monoclinic VReSi4 in C2/m, #12, (100) facet, 15.3 Å film by DFT (r2SCAN) -> density of states within about 0.2 eV of the Fermi energy 0.342 states/eV per atom
L12 AuAg3, (111) facet, 4.8 Å film by WC (remark: doubtful) -> density of states within about 0.2 eV of the Fermi energy 0.268 states/eV per atom
Ti, (0001) film, about 9 Å thick, with Ta for the outermost Ti by DFT-PBE -> density of states within about 0.2 eV of the Fermi energy 1.744 states/eV per atom
VO2(R), (100) facet, 11.5 Å film by DFT-PBE -> density of states within about 0.2 eV of the Fermi energy 0.458 states/eV per atom, spin polarization near the Fermi level 96.38 %, highest spin moment of any atom 1.302 Bohr magnetons
MoPt, (001) surface slab, about 10 Å thick ({10-10} on the underlying hexagonal axes), with Ge for the outermost Pt by DFT-PBE -> density of states within about 0.2 eV of the Fermi energy 0.676 states/eV per atom
tetragonal Zr3Si2 in P4/mbm, #127, (100) facet, 3.6 Å film by DFT-PBE -> density of states within about 0.2 eV of the Fermi energy 1.226 states/eV per atom
monoclinic NiCuSe2S2 in P2/m, #10 by DFT-PBE -> density of states within about 0.2 eV of the Fermi energy 0.542 states/eV per atom
GaTa4Se8 in F-43m, (001) surface, 15.5 Å film by DFT-PBE -> density of states within about 0.2 eV of the Fermi energy 0.368 states/eV per atom
GeSe2 in P-3m1, sheet, 2 layers by DFT (r2SCAN) -> density of states within about 0.2 eV of the Fermi energy 0.157 states/eV per atom
TiNbC2 in P4/mmm by DFT-PBE -> density of states within about 0.2 eV of the Fermi energy 0.317 states/eV per atom, average Fermi velocity 6.280 10⁵ m/s
Ta2Si in I4/mcm by RPBE -> density of states within about 0.2 eV of the Fermi energy 0.558 states/eV per atom
hexagonal TaS in P-6m2, #187 by BLYP -> density of states within about 0.2 eV of the Fermi energy 0.604 states/eV per atom, average Fermi velocity 6.296 10⁵ m/s
monoclinic Cu5Zn2 in C2/m, #12, (001) facet, 17.5 Å film by DFT (LDA) -> density of states within about 0.2 eV of the Fermi energy 0.332 states/eV per atom
orthorhombic WMoN2 in Imm2, #44, (100) facet, 8.6 Å film by DFT-PBE -> density of states within about 0.2 eV of the Fermi energy 0.586 states/eV per atom
trigonal Ba2SrSi6 in P-3m1, #164, (11-20) facet, 8.0 Å film by DFT (LDA) (remark: doubtful) -> density of states within about 0.2 eV of the Fermi energy 0.331 states/eV per atom
orthorhombic PtNiSi2 in Pmn2_1, #31, (100) facet, 3.5 Å film by DFT-PBEsol -> density of states within about 0.2 eV of the Fermi energy 0.532 states/eV per atom